According to r2SCAN meta-GGA, As substituting for Si at the Σ3 (112)[1-10] symmetric tilt grain boundary in diamond-cubic Si (substituting for Si 2.2 Å from the boundary plane, charge +1, one solute atom per 1.45 nm²) (remark: not checked against measurements; no finite-size charge correction) has a dopant or impurity segregation energy, bulk Si substitutional site as zero (negative if trapped) of -0.12 eV.